Calculated properties

Task: estimate the DFT (PBEsol) result for trigonal MoTe$_{4}$W in P$\bar{3}$m1 (biaxial ε$_{∥}$ = -0.8%, (0001) plane).
Answer: mean electron mass 0.45 electron masses

Q: What does r2SCAN+D3(BJ) give for trigonal MoSe$_{3}$TeW in P3m1 (biaxial ε$_{∥}$ = -2.4%, (0001) plane)?
A: The mean electron mass is 0.55 electron masses.

Q: What does DFT (PBE) give for monoclinic AgAlSSe in Cc (biaxial ε$_{∥}$ = -1.5%, (010) plane)?
A: The mean electron mass is 0.17 electron masses.

Task: estimate the DFT-LDA result for tetragonal Na$_{2}$NbO$_{6}$Ta in P4/m (biaxial ε$_{∥}$ = +3%, (001) plane).
Answer: mean electron mass 0.41 electron masses